At the DFT-r2SCAN level, Ta4MoReN4 (P4/mmm) shows a volume of 11.6 Å3/atom.